[HSE06] oxygen-vacancy–nitrogen complex near the interface of an amorphous HfO₂ film on amorphous SiO₂, 5.5 Å into the amorphous HfO2 from interface 1 (remark: one site in one model; the defect moves or rebonds away from this site; this method missed its lab check): isotropic N-14 hyperfine coupling of the atom with the most spin (charge state +4) = 37.4 MHz
[HSE06] O vacancy with 2 neighboring O replaced by 2 N, near the a-Al₂O₃/a-SiO₂ interface, 0.6 Å into the amorphous Al2O3 from interface 1 (remark: one site in one model; involves a charge at which two N have bonded as N2 or its anion; the defect moves or rebonds away from this site; this method missed its lab check): isotropic N-14 hyperfine coupling of the atom with the most spin (charge state +3) = 44.6 MHz
[HSE06+D3(BJ)] NH-decorated O vacancy near the interface of amorphous HfO₂ on a WS₂ monolayer, 1.1 Å into the amorphous HfO2 from interface 1 (remark: one site in one model; the passivant doesn't stay bonded at the defect; this method missed its lab check): isotropic N-14 hyperfine coupling of the atom with the most spin (charge state +3) = 25.1 MHz
[HSE06] O vacancy complexed with NH near the o-Hf₀.₅Zr₀.₅O₂(100)/a-SiO₂ heterointerface, 0.3 Å into the orthorhombic Hf0.5Zr0.5O2 from interface 1 (remark: one site in one model; the passivant doesn't stay bonded at the defect; the defect moves or rebonds away from this site; its depth differs with its charge; this method missed its lab check): isotropic N-14 hyperfine coupling of the atom with the most spin (charge state +4) = 27.8 MHz